Calculated properties

With r2SCAN, we obtain for the (100) face of Co3Ag2Al in C2/m (film thickness 12.2 Å) (remark: doubtful: it includes the strain energy of another functional's geometry) a surface formation energy of 1.67 J m-2.
With HSEsol, we obtain for the (001) face of beta-ZnMoO4 (film thickness 9.7 Å) (remark: doubtful: it includes the strain energy of another functional's geometry) a surface formation energy of 0.81 J m-2.